Simulation summary

crystal, system, method, result
B in place of one Ta atom 4.0 Å below the Al-terminated Al3Ta(110) surface, B relaxes off the site, rev-vdW-DF2, B height above the topmost atoms of the clean surface -2.73 Å; shift of B from its lattice site 1.56 Å; r(B–nearest Al) 2.16 Å; r(B–nearest Ta) 2.29 Å; q_Bader(B) -2.32 e; Δr_max (host atoms) 0.32 Å
B in place of one Co atom 0.1 Å below the Co/Si-terminated CoSi(100) surface, -, rev-vdW-DF2, B height above the topmost atoms of the clean surface -0.44 Å; shift of B from its lattice site 0.54 Å; r(B–nearest Co) 2.12 Å; r(B–nearest Si) 2.17 Å; q_Bader(B) -0.83 e; Δr_max (host atoms) 0.20 Å